m-Hf0.5Zr0.5O2 (111) slab in vacuum (P21/c, 8 cation layers), Hf and Zr on alternating planes, each surface covered with 4 H2O per 49 Å² cell / PBEsol on r²SCAN+rVV10 geometries (remark: not checked against measurements) / energy measured from the monoclinic (P21/c) bulk and a reservoir of free H2O at 0 K: -45.1 meV per cation
reaction [Zr(OH)4(H2O)2] + C2H5NO2 ⇌ [Zr(C2H4NO2)(OH)3(H2O)] + 2 H2O in aqueous solution, ligand, in any protonation state: glycinate / ωB97M-V/SMD//B3LYP-D4 with no outer waters (remark: not checked against measurements, and ωB97M-V/SMD's mean absolute error on binding constants is 8.1 log units) / log K at 25 °C: 6.9 / standard molar Gibbs energy of reaction at 25 °C: -39.6 kJ mol⁻¹
hydroxylated monoclinic ZrO2(-111) facet bearing 4.5 bridging OH groups per square nanometer, reaction O-H* + Ru(tmm)(CO)3 → O-Ru(CO)3(tmm·H)* (Ru(tmm)(CO)3 = tricarbonyl(trimethylenemethane)ruthenium) at a full inhibitor layer of 3-hexyne (bound by hexyne + H* → C6H11*; 3.0 per nm²), less one molecule per cell,, A = 1.33 nm² per cell / rev-vdW-DF2//r²SCAN+rVV10 (remark: not checked against measurements; the reference layer relaxed to a lower form) / ΔE_TS (vs. separated reactants): 1.00 eV / activation energy from the adsorbed state: 1.38 eV / increase in TS energy caused by the inhibitor, relative to the uninhibited surface, each at its best site: 0.61 eV / ΔE_rxn (separated reactants → adsorbed products): 0.00 eV
W [Im-3m], free-standing 4.04 nm thick (110) film, 18 atomic layers / PBEsol + non-self-consistent spin-orbit coupling on rescaled r²SCAN geometries / density of states at the Fermi level: 0.485 states/(eV atom)
Ga_Te in free-standing monolayer 2H-MoTe2 / dielectric-dependent range-separated hybrid r²SCAN (remark: such values missed their lab check) / (0/+1) defect level above the top of the valence band: 0.17 eV / donor ionization energy (0/+1): 1.73 eV / Fermi-level position of the +1/0 charge-state transition, with the vacuum level as zero: -5.22 eV / acceptor ionization energy (−1/0): 0.91 eV / (−1/0) defect level below the bottom of the conduction band: 0.99 eV / Fermi-level position of the 0/-1 charge-state transition, with the vacuum level as zero: -4.49 eV
gaseous BeI2 / PBE0-D3(BJ) / permanent electric dipole moment: 0.00 D / E(HOMO): -8.01 eV / calculated HOMO-LUMO energy gap: 6.99 eV / zero-point vibrational energy: 8.5 kJ mol⁻¹ / standard molar entropy S°_m(298 K): 291 J/(mol K) / harmonic vibrational frequency of the most intense IR band: 889 cm⁻¹
reaction 3 Ir(C2H4)2Cp(g) + 5 SiH3N(CH3)2(g) → Ir3Si5(s) + 3 CpH(g) + 17/2 C2H4(g) + 5 HCN(g) + 27/2 H2(g) / r²SCAN+rVV10//rev-vdW-DF2 (remark: this method missed its lab check, putting depositions too far uphill) / ΔE_el for the reaction: 9.21 eV / Gibbs free energy change at 200 °C for gaseous reactants and products each at 1 bar: -7.36 eV / Gibbs free energy change at 300 °C for gaseous reactants and products each at 1 bar: -10.29 eV / Gibbs free energy change at 400 °C for gaseous reactants and products each at 1 bar: -13.22 eV
Ta–O bond cleavage in TaO(OH)2-OTaO(OH)2 (a cluster model of Ta2O5) by H2PO4⁻ in aqueous solution, 3 additional explicit waters, etchant concentration 1 mol/L, via initial coordination of the entering group to the metal / LC-ωPBE-D3(BJ)/SMD//B3LYP-D4 (remark: this method missed its lab check; rough, as its top isn't a saddle; the metal has fewer neighbors than in many solids, so may react far more easily than its film; the metal may hold too few waters; ωB97M-V's barriers on metals are below measured ones; forms with a further bridge, which can be much lower, were left out) / activation free energy at 25 °C (largest rise from the reactants or any earlier minimum): 55.6 kJ mol⁻¹ / log10 of the reaction rate per bond in 1/s from the Eyring equation at 25 °C with 1 M etchant: 3.0
Ti interstitial impurity inside a free-standing trigonal-prismatic (2H) WS2 monolayer / HSE06 (remark: the same atoms are lower as another defect; such sites, shapes and spins missed their lab check) / total spin magnetisation (q = +1): 3 μB / nearest-neighbour Ti–S distance in charge state +1: 2.26 Å / Bader (QTAIM) charge of the Ti atom, q = +1: 1.54 e / total spin magnetisation (q = 0): 2 μB / nearest-neighbour Ti–S distance in charge state 0: 2.26 Å / Bader (QTAIM) charge of the Ti atom, q = 0: 1.54 e
4H-SiC [P63mc], F on C's site next to a vacancy of Si, on the hexagonal site of Si and the quasi-cubic site of C, net spin 2 μB at charge +1 and 1 μB at charge 0, in a metastable form at charge 0 / HISS (remark: such values missed their lab check) / lattice relaxation energy in charge state +1, starting from the relaxed structure of charge state 0: 0.40 eV / HR factor, q = +1, starting at the q = 0 geometry: 6.7 / ħΩ (charge +1, +1/0 configuration coordinate): 51 meV / lattice relaxation energy in charge state 0, starting from the relaxed structure of charge state +1: 0.46 eV / HR factor, q = 0, starting at the q = +1 geometry: 6.6 / ħΩ (charge 0, +1/0 configuration coordinate): 64 meV
CO on Ir(111) precovered with 0.25 ML O in fcc sites, (2×2) cell, associative (non-dissociative) adsorption at 0.98 nm⁻² / RPBE / shortest bond from adsorbate C to surface Ir: 1.85 Å
cristobalite-like GeSe2 [I-42d], Mo on the Ge site, μ_i = μ_i(pure element) for every species / r²SCAN+rVV10 with HSE06 band edges (remark: not checked against measurements) / ΔH_f (E_F = E_VBM + E_g/2): 0.77 eV / stable charge state q at midgap E_F: 0.00 e
WSF2 + F⁺ + 2e⁻ channel in the electron ionization of gas-phase WSF3 / PBE0-D3(BJ)//ωB97X-D3(BJ) (remark: not checked against measurements) / thermochemical reaction threshold ΔE(0 K): 22.35 eV
methylated a-SiO2 representing SiOCH, with surface densities of 2.8 nm⁻² for Si-CH3 and 1.4 nm⁻² for OH, reaction AsH3 → AsH2* + H* (with the H going to the surface's O, opening one of the surface's Si-O bonds), A = 1.45 nm² per cell / ωB97M-V//r²SCAN+rVV10 (remark: not checked against measurements; one patch of a glass that a learned potential made; the slab may have a lower form) / ΔE_rxn (separated reactants → adsorbed products): 1.34 eV
hexagonal close-packed Zn / PBEsol + Boltzmann transport / ρ_ph along the a axis at 295 K: 5.20 micro-ohm cm / c-axis phonon-limited resistivity at 295 K: 5.88 micro-ohm cm / orientationally averaged phonon-limited resistivity at 295 K: 5.41 micro-ohm cm
TiBr on Si-precovered (8.8 nm⁻²), Si-terminated C54-TiSi2(111), in-plane cell area 1.36 nm² / rev-vdW-DF2 / net adsorbate charge (Bader partitioning of the electron density): 0.76 e / work function change upon adsorption, ΔΦ: 0.24 eV / largest harmonic frequency of the adsorbed species: 333 cm⁻¹
gas-phase reaction CdMe2 + NH3 → CdMe(NH2) + CH4 / r²SCAN-D4//PBE0-D3(BJ) (remark: not checked against measurements; a structure keeps a stray imaginary mode; the barrier from the reactants' complex may be much higher) / H_TS − ΣH(separated reactants) at 298 K, one step: 105.7 kJ mol⁻¹
aqueous-phase Si–N bond cleavage by H2O in the silicon nitride model cluster Si(NH2)(OH)2-NH2, pure water, 3 explicit water molecules added, via the associative pathway / ωB97M-V/SMD//B3LYP-D4 (remark: this method missed its lab check) / relative Gibbs energy of the pre-reactive complex (25 °C, separated reactants as zero): 9.0 kJ mol⁻¹ / relative Gibbs energy of TS1 (Si-O formation, 25 °C, separated reactants taken as zero): 54.1 kJ mol⁻¹ / Gibbs free energy of the first intermediate (adduct) relative to the separated reactants at 25 °C: 52.7 kJ mol⁻¹ / relative Gibbs energy of TS2 (hydrogen transfer, 25 °C, separated reactants as zero): 56.9 kJ mol⁻¹ / Gibbs free energy of the second intermediate (adduct) relative to the separated reactants at 25 °C: 56.0 kJ mol⁻¹ / ΔG(separated reactants → adduct IM3) at 25 °C: -7.3 kJ mol⁻¹
HBr/fluorinated β-Ga2O3(010) (F_t 2.9 nm⁻², F_br 8.7 nm⁻²), associative (non-dissociative) adsorption at 0.73 nm⁻² / r²SCAN+rVV10 in VASP (remark: not checked against measurements; the surface is metastable, as it has a lower form; at best metastable, as a reacted form is lower in r2SCAN+rVV10) / adsorption energy (negative if bound): -0.74 eV
amorphous Al2O3 with 7.2 OH per nm², reaction [C5H7O2]* + MoOF4 → F* + [C5H7O2]MoOF3* at a full inhibitor layer of acetylacetone (enol) (bound by Hacac + OH* → C5H7O2* + H2O; 3.6 per nm²), 1.11 nm² cell / r²SCAN+rVV10 (remark: one patch of a glass that a learned potential made; the slab has a lower form) / q_Bader of the reacting Al atom at the transition state: 2.60 e
oxygen vacancy near the a-HfO2/a-InGaZn4O7 interface, 5.5 Å from interface 1 in a-InGaZn4O7, coordinated by 1 In and 3 Zn, E_F at the a-InGaZn4O7 VBM, chemical potential referenced to O2 molecules / HISS (remark: one site in one model; not converged with the cell's size; not checked against measurements) / defect formation energy in charge state +1: 1.33 eV
bare Mo(110), reaction Mo(CO)6 → Mo(CO)5* + CO* at a full inhibitor layer of ethanethiol (bound by EtSH → C2H5S* + ½ H2; 5.9 per nm²), less one molecule per cell,, 1.54 nm² cell, gas at 10 Pa / transition-state theory on r²SCAN+rVV10 (remark: not checked against measurements; from a constrained structure, not a true saddle; the inhibitors move aside, over an unknown barrier; the top may be a constrained point on the way into the layer; with estimated vibrations) / lg(A/s⁻¹) for the forward reaction of the adsorbed reactant, T = 250 °C: 10.8 / log10 of the surface reaction rate constant relative to the adsorbed state, k in s⁻¹, T = 250 °C: -2.3
aqueous half-reaction [Cu(H2O)6]³⁺ + e⁻ ⇌ [Cu(H2O)6]²⁺ / PBE0-D3(BJ)/SMD//B3LYP-D4 with no outer waters and a literature proton hydration energy (remark: the same calculation in ωB97M-V/SMD missed its lab check; the method's mean absolute error on like measurements is 0.38 V) / standard reduction potential vs. SHE: 3.44 V
a free-standing (11-20) film of 10 cation layers cut from wurtzite (P63mc) ZnO, with 3 HF taken up on each face per 29 Å² cell / r²SCAN+rVV10 (remark: not checked against measurements) / mean Bader charge of the cations in cation layer 1, counted inward from the surface and averaged over the two faces: 1.39 e / mean Bader charge of the cations in cation layer 2, counted inward from the surface and averaged over the two faces: 1.30 e / mean Bader charge of the cations in cation layer 3, counted inward from the surface and averaged over the two faces: 1.27 e / mean Bader charge of the cations in cation layer 4, counted inward from the surface and averaged over the two faces: 1.27 e / mean Bader charge of the cations in cation layer 5, counted inward from the surface and averaged over the two faces: 1.27 e